Calculated properties

Q: What does rMS-RPBEl give for Mg2HfAsO6 (R3)?
A: The volume is 11.2 Å³ per atom.